According to r²SCAN+rVV10, tetragonal (P42/nmc) Hf0.5Zr0.5O2 with Sc on 6.25% of the cation sites and P on 6.25% of the cation sites (stress-free, one quasi-random Hf14Zr14Sc2P2O64 cell) (remark: the tetragonal cell is distorted, and is tetragonal only on average) has a P effective coordination number of 4.0, a mean bond distance of P to its bonded neighbours of 1.560 Å, an O effective coordination number of 3.0 and a mean bond distance of O to its bonded neighbours of 2.057 Å.